HSE run on AgMg2InSe4 (space group I-42m), Sm on Ag's site (remark: further charges may be stable; 4f levels left out) finished: (2+/0) thermodynamic transition level above the valence band edge = 1.91 eV, (2+/0) thermodynamic transition level below the conduction band edge = 0.30 eV
r²SCAN+rVV10 with HSE06 band edges run on rhombohedral MgAl2S4 (space group No. 166), point defect H_i finished: (1+/1-) thermodynamic transition level above the valence band edge = 1.40 eV, (1+/1-) thermodynamic transition level below the conduction band edge = 1.58 eV
DD-RSH-CAM run on monoclinic Hf3SnO8 (space group No. 3), point defect V_O, site 2e at 0.23 0.92 0.33 (remark: further charges may be stable) finished: (2+/0) thermodynamic transition level above the valence band edge = 3.67 eV, (2+/0) thermodynamic transition level below the conduction band edge = 3.13 eV
DD-RSH-CAM run on monoclinic SrB2S4 (space group No. 14), point defect S_B, site 4e at 0.27 0.73 0.82 (remark: further charges may be stable) finished: (0/1-) thermodynamic transition level above the valence band edge = 1.71 eV, (0/1-) thermodynamic transition level below the conduction band edge = 2.78 eV, (1-/3-) thermodynamic transition level above the valence band edge = 2.66 eV, (1-/3-) thermodynamic transition level below the conduction band edge = 1.82 eV
r²SCAN with HSE06 band edges run on monoclinic CaIn2F8 (space group No. 12), point defect Nd_Ca (remark: 4f levels left out) finished: (1+/0) thermodynamic transition level above the valence band edge = 5.77 eV, (1+/0) thermodynamic transition level below the conduction band edge = 1.13 eV
HSE run on tetragonal Ag2GaAlS4 (space group No. 82), point defect Si_Al finished: (1+/0) thermodynamic transition level above the valence band edge = 2.66 eV, (1+/0) thermodynamic transition level below the conduction band edge = 0.04 eV
HSE run on cubic Cd3BeS4 (space group No. 215), point defect H_i finished: (1+/1-) thermodynamic transition level above the valence band edge = 2.21 eV, (1+/1-) thermodynamic transition level below the conduction band edge = 0.55 eV
HSE run on triclinic SrSi7P10 (space group No. 1), point defect O_P, site 1a at 0.55 0.16 0.91 finished: (1+/0) thermodynamic transition level above the valence band edge = 1.34 eV, (1+/0) thermodynamic transition level below the conduction band edge = 0.02 eV
HSE run on wurtzite GaN (space group P63mc), Ge on Ga's site next to interstitial F finished: (2+/0) thermodynamic transition level above the valence band edge = 0.21 eV, (2+/0) thermodynamic transition level below the conduction band edge = 2.99 eV
HSE run on rhombohedral Ca3WO6 (space group No. 148), point defect Ni_W, site 3a at 0 0 0 finished: (3-/4-) thermodynamic transition level above the valence band edge = 4.39 eV, (3-/4-) thermodynamic transition level below the conduction band edge = 0.49 eV
r²SCAN with HSE06 band edges run on cubic Mg3ZnO4 (space group No. 215), point defect Li_Zn (remark: further charges may be stable) finished: (0/1-) thermodynamic transition level above the valence band edge = 1.80 eV, (0/1-) thermodynamic transition level below the conduction band edge = 2.65 eV
DD-RSH-CAM run on hexagonal GaS, point defect V_S (remark: further charges may be stable) finished: (0/1-) thermodynamic transition level above the valence band edge = 2.08 eV, (0/1-) thermodynamic transition level below the conduction band edge = 0.61 eV, (1-/2-) thermodynamic transition level above the valence band edge = 2.60 eV, (1-/2-) thermodynamic transition level below the conduction band edge = 0.09 eV